DFT results

[RPBE] In at the Σ3 (110) twist grain boundary in bcc Mo, one solute atom per 0.84 nm² (remark: the same calculation in r2SCAN missed its lab check): segregation energy from a substitutional site in bulk Mo (negative if bound) (most stable site) = -0.11 eV